Task: estimate the PBE0-D3(BJ)/SMD//B3LYP-D4 result for Si–C bond cleavage by aqueous F⁻ in the low-k organosilicate cluster model Si(OH)3-CH3 (6 further explicit waters, etchant at 1 mol/L, associative path) (remark: this method missed its lab check; the change with temperature is unreliable).
Answer: lg(k/s⁻¹) per bond from Eyring theory at 80 °C and c(etchant) = 1 mol/L -10.7

Q: What does HSE06//r2SCAN+rVV10 give for the removal of one surface atom as H2O(g) on initially bare tetragonal SrTiO3(001), SrO-ended, after adsorbing 7.4 HBr per nm² (1.21 nm² cell) (remark: not checked against measurements; a rebuilt layer, which a real surface needn't reach; an upper bound)?
A: The lowest removal energy found among the sites, with any ligands supplied by the surface is 1.06 eV.